ωB97M-V//ωB97X-D3(BJ) gives gaseous Zr(NH2)2(NMe2)⁻ (anion of: diamido(dimethylamido)zirconium) a spin degeneracy of the electronic ground state of 1.